At the vdW-DF3-opt1 level, the yttrium gold silicide YAu2Si2 in #139 shows an average volume per atom of 18 Å3/atom.
At the LDA level, TiGaB in P-6m2 (-1% biaxial strain in the (0001) plane) shows an average volume per atom of 11 Å3/atom.